Computed values

InGaSb2 (P3m1) by PBEsol => energy of formation -0.07 eV/atom
Ga2InN3 (R3) by AM05 (remark: doubtful: it includes the strain energy of another functional's geometry) => energy of formation -0.28 eV/atom
Ti3VWC5 (R3m) by PBEsol => energy of formation -0.71 eV/atom
PbSrSn2O6 (Pmm2) by PBE => energy of formation -1.75 eV/atom
Cs2ZnSeSO6 (R-3m), R-3m-type order, 0% pairs of dissimilar atoms by PBEsol => energy of formation -1.49 eV/atom
ordered Ga0.6Al0.4Sb (R3m) by vdW-DF2 => energy of formation -0.25 eV/atom
ordered MgSi0.5Ge0.5O3 (Cm) by AM05 => energy of formation -2.39 eV/atom
TlCoZrF7 (Cmcm) by PBE+U => energy of formation -3.18 eV/atom
WVS3Se (P3m1) by r2SCAN+D3(BJ)-ATM => energy of formation -0.96 eV/atom
B2 RhFe (Pm-3m) by SevenNet-l3i5 (machine-learned potential) => energy of formation -0.10 eV/atom
CsMnAuF6 (Imma) by PBE+U => energy of formation -2.32 eV/atom
LaTaO4 (Cmc21) by revTPSS (remark: doubtful: it includes the strain energy of another functional's geometry) => energy of formation -3.20 eV/atom
MgCr2Se4 (Fd-3m) by PET-OMat-S (machine-learned potential) => energy of formation -0.74 eV/atom
ordered PbGe0.5Sn0.5 (P3m1) by LDA (remark: doubtful: it includes the strain energy of another functional's geometry) => energy of formation 0.31 eV/atom
ordered In0.375Al0.625N (Cm) by r2SCAN (remark: doubtful: it includes the strain energy of another functional's geometry) => energy of formation -0.96 eV/atom
ScNi6AsP3 (P-6m2) by SCAN (remark: doubtful: it includes the strain energy of another functional's geometry) => energy of formation -0.64 eV/atom
ScTaV2Re2 (Imm2) by optB88-vdW => energy of formation -0.31 eV/atom
Na2WF4Cl2 (P4/mmm) by PBE => energy of formation -1.70 eV/atom
Sr2MnS4 (I4/mmm) by PW91 (remark: doubtful: it includes the strain energy of another functional's geometry) => energy of formation -1.36 eV/atom
cubic SrTiO3, Pmmm prior to relaxation by PBE => energy of formation -3.15 eV/atom; vs expt.: formation enthalpy = -1684 kJ/mol (cubic)
MoSnS2Te2 (P-6m2) by rev-vdW-DF2 => energy of formation -0.26 eV/atom
Al2PBr (R3m) by PBEsol+D3 => energy of formation -0.25 eV/atom
InAlO3 (Imma) by vdW-DF => energy of formation -2.34 eV/atom
VNbO4 (P-4m2) by MS2 (remark: doubtful: it includes the strain energy of another functional's geometry) => energy of formation -2.54 eV/atom